First-principles data

PBEsol on rescaled r²SCAN geometries gives a free-standing 2.95 nm thick (001) film of NbAs [I41md] (20 atomic layers, unlike faces with the top one Nb-terminated, with 8.3 F atoms/nm² adsorbed in an ordered layer on the top face) (remark: not checked against measurements) an adsorption energy per F atom (against ½ F2, negative if bound, without zero-point energy) of -4.55 eV.